Within HSE06 hybrid DFT, triclinic InPSSe3 (P1, triclinic) is found to have a theoretical band gap of 2.67 eV. MgAlB4 (P6/mmm) (1 + 1 superlattice) was studied in r2SCAN meta-GGA, where its resistivity times mean free path, ρλ (along c) equals 18.45 10⁻¹⁶ Ω m². ScCa2BiO6 (R3) was studied in GW (G0W0@HSE06), where its theoretical band gap equals 4.70 eV. monoclinic LuSbO4 (C2/m, monoclinic) was studied in SevenNet-l3i5 (machine-learned potential), where its lowest optical phonon at the zone centre (negative if imaginary) equals 78.82 cm⁻¹. Ga2AlAs3 (I-4m2) (+1% biaxial strain in the (001) plane) was studied in r2SCAN meta-GGA, where its energy relative to the unstrained cell equals 1.621 meV/atom and its mean in-plane stress, positive in tension equals 1.191 GPa. Within r2SCAN+rVV10, Sn2PtSe3S3 (P1) is found to have a hole mass (harmonic mean over directions) of 0.489 m_e, a highest zone-centre vibration of the computed cell of 318.6 cm⁻¹ and an energy of mixing from Sn2PtSe6 and Sn2PtS6 in the P-31m structure of 3.280 meV/atom. cubic TlLi3 (Fm-3m, cubic) (at 3 gigapascals) was studied in HSE06 hybrid DFT (remark: without LO-TO splitting), where its highest zone-center phonon equals 384 cm⁻¹. cubic YRa2AsO6 (Fm-3m, cubic) was studied in GGA-PBEsol, where its density equals 8.396 g/cm³, its mean distance to the nearest neighbour equals 2.127 Å, its lattice constant a equals 8.258 Å and its mean distance from the As site to its 6 nearest neighbours equals 1.882 Å. Within GGA-PBEsol, rhombohedral Ba2TlRbCl6 (R3, rhombohedral) is found to have an electron effective mass of 1.21 electron masses. Within PET-OMAD-S+D3(BJ) (machine-learned potential), rhombohedral Hg6MgSe5Te2 (R3m, rhombohedral) (remark: without LO-TO splitting) is found to have a highest zone-center phonon of 311 cm⁻¹. Within GGA-PBEsol, monoclinic AuAg2Pt3Ca3Sr3 (C2, monoclinic) ((100) in-plane biaxial strain of -1.2%) is found to have a lowest optical phonon at the zone centre (negative if imaginary) of 48.04 cm⁻¹. cubic AlCuRhTi (F-43m, cubic) was studied in AM05 (remark: without LO-TO splitting), where its highest zone-center phonon equals 304 cm⁻¹.